clean surface of InGaZnO4 in the amorphous phase, surface In atom (bonded to 4 O, and to Cl of the adsorbate; 1.1 Å below the adsorbate-free surface's top heavy atom) beside intact adsorbed AlCl3, coverage 0.86 × 10¹⁴ cm⁻² / HSE06 ΔSCF on r²SCAN+rVV10 geometries (remark: its lab check passed, but had no case like this; one small patch, and a learned potential made the glass; its calibration, in a metal, may not carry over) / In 3d5/2 binding energy (referenced to the vacuum level of the adsorbate-free surface, calibrated to one measured line): 450.61 eV
TeOF4(OH)⁻ (aq), octahedrally coordinated, singlet spin state / B3LYP-D4/C-PCM with 12 explicit outer waters / average first-shell Te–F distance: 1.944 Å / mean Te–O(oxido) bond length: 1.847 Å / average Te–O(hydroxide) bond length: 1.916 Å / hydrogen-bond number NHB (donor: solute, acceptor: outer waters): 1 / number of H-bonds accepted by the solute from the outer waters: 4
gas-phase reaction Ta(iBu)F4 → TaHF4 + Me2C=CH2 / transition-state theory on ωB97M-V//PBE0-D3(BJ) (remark: not checked against measurements; the saddle lies below the separated products) / log10 of the first-order rate coefficient at the high-pressure limit, in s⁻¹, at 200 °C: -0.2 / log10 of the first-order rate coefficient at the high-pressure limit, in s⁻¹, at 300 °C: 2.1 / log10 of the first-order rate coefficient at the high-pressure limit, in s⁻¹, at 400 °C: 3.7
free pair of neutral nickel and bromine atoms, lowest-lying state found, measured from the free-atom dissociation limit / scalar-relativistic PBE0 (remark: not checked against measurements) / interatomic potential at 0.25 Å: 10012.8 eV / interatomic potential at 0.3 Å: 6616.9 eV / interatomic potential at 0.35 Å: 4380.4 eV / interatomic potential at 0.4 Å: 2994.1 eV / interatomic potential at 0.45 Å: 2131.4 eV / interatomic potential at 0.5 Å: 1561.7 eV
amorphous In-Ga oxide (In:Ga = 2:1), O atom (bonded to 3 In and 1 Ga; 2.48 Å from the defect) at interstitial H (charge -1; as a hydroxyl; nearest metals In at 2.5 Å, Ga at 2.5 Å, In at 2.6 Å, In at 2.6 Å and In at 2.9 Å) / LAK on r²SCAN geometries (remark: such values missed their lab check; a learned potential made the glass; it may ionize in a larger cell; metals trap two of the electrons, and in HSE06 such forms are almost never as stable as charge +1; includes a lasting rearrangement of the glass) / ¹⁷O NMR quadrupolar coupling parameter C_Q: 2.35 MHz
SiO2 on the (001) surface of Si0.5Ge0.5 constrained in plane to the silicon lattice, O atom (bonded to 2 Si at 1.60 to 1.64 Å with an angle of 150°; 3.0 Å from the defect's centre; 4.2 Å into the amorphous SiO2 from the interface) at interstitial H (charge -1; 4.5 Å into the amorphous SiO2 from the interface) in a stack / r²SCAN ΔSCF on HSE06 geometries (remark: atoms' shifts narrowly missed their lab check; one small model of the interface; the alloy is an ordered stand-in) / O 1s binding energy shift with respect to the same atom without the defect: -0.85 eV
atomic F adsorbed on θ-TaN(0001), with a full layer of NH in the places of the next N, coverage of 1.12 × 10¹⁴ cm⁻² / RPBE (remark: an idealized termination; at best metastable, as a reacted form is lower in r2SCAN+rVV10; a bond of the surface opens) / min. d(F–Ta), adsorbate F to surface Ta: 1.95 Å
wurtzite AlN (space group P63mc), Ru on Al's site, net spin 1 μB at charge 0 and 2 μB at charge -1 / HISS (remark: the spin is unsure) / configuration coordinate displacement ΔQ for the 0/-1 transition: 1.04 amu^½ Å / largest atomic displacement between the 0 and -1 charge states: 0.14 Å
diamond cubic Si (space group Fd-3m), Ti interstitial defect, charge +2, spin 1, about C3v symmetry, nucleus: Si with 4 Si at 2.35 to 2.42 Å and 1 Ti at 2.81 Å, 2.81 Å from the atom with the most spin, mean of 3 alike / HSE (remark: the isotropic part lacks core polarization) / ²⁹Si A-tensor principal component of least magnitude: 1.22 MHz / middle principal silicon-29 HFC value by magnitude: 1.43 MHz / largest-magnitude principal value of the ²⁹Si hyperfine tensor: -14.0 MHz
gas-phase reaction Ru(EtCp)(dmpd) + Si(OH)(NH2)3 → Ru(OSi(NH2)3)(dmpd) + EtCpH, second reactant: a molecular model of a silanol on nitride; surface modeled: silicon nitride; EtCpH: 1-ethylcyclopentadiene, dmpd: 2,4-dimethylpentadienyl / ωB97X-D3(BJ) / H–C internuclear separation for the new bond in the second-listed product: 1.11 Å / Mayer bond order between the newly bonded H and C atoms in the second product: 0.92
bixbyite In2O3, substitutional Al impurity at the In site, at the In site with 6 O neighbors (average distance 2.18 Å), spin moment 1 μB in the +1 charge state and 0 μB in the 0 charge state, with the +1 charge state in a metastable structure / HISS (remark: such values missed their lab check) / vertical emission energy for radiative capture of an electron by the defect in charge state +1: 1.25 eV
Si–O bond-breaking reaction of water with Si(OSiH3)2(OH)-OSiH3 (a cluster mimicking SiO2) promoted by H2PO4⁻(aq), explicit solvation by 3 further H2O, 1 mol dm⁻³ etchant, by an associative mechanism / ωB97M-V/C-PCM//B3LYP-D4 (remark: this method missed its lab check) / Δ‡G at 25 °C (greatest increase from the reactants or any preceding local minimum): 54.8 kJ/mol / log10(k_Eyring/s⁻¹) per bond at 25 °C with 1 mol/L etchant: 3.2